Simulation summary

| Formula | Symmetry | System | experiment | Method | Remark | Computed band gap [eV] |
|---|---|---|---|---|---|---|
| Be3ZnS2Te2 | P3m1 | - | - | PBE0 | - | 2.40 |
| C18H12ClN3O3 | P-1 | - | - | HSE06+D3 | - | 3.12 |
| In3AlP2Sb2 | Amm2 | +2% uniaxial strain along [100], other dimensions held | - | DFT-LDA | - | 0.00 |
| SiO2 | I41/amd | ε_[100] = -1%, uniaxial | unstrained SiO2 (quartz, P3121): band gap 9.0 eV (approximate) | SCAN+rVV10 | - | 6.34 |
| TiSiC2 | P63mc | +1.2% [0001]/[11-20] shear strain | - | r2SCAN meta-GGA | - | 1.28 |
| Sc5C3N | P63mc | - | - | HSE06 hybrid DFT | - | 0.63 |
| layered hexagonal MgMoN2 | - | (0001) in-plane biaxial strain of +3% | - | GW (G0W0@PBEsol) | - | 0.73 |
| Cu2HgGeS2Te2 | C2 | - | - | r2SCAN meta-GGA | doubtful: the gap is so narrow that the bands may be crossed or inverted | 0.06 |